DFT results

r2SCAN+rVV10//rev-vdW-DF2 predicts that N2O* → NO* + N* on Ru(0001) precovered with 1.3 hfac nm⁻² (1.59 nm² cell, hfac: hexafluoroacetylacetonate) (remark: the same calculation in rev-vdW-DF2 missed its lab check on clean surfaces' barriers) has an activation energy (Ea) relative to the adsorbed reactant state of 0.14 eV, a reverse barrier height, Eb,rev, from products at infinite separation on the surface of 2.51 eV and a TS energy vs. gas-phase reactant of -1.28 eV.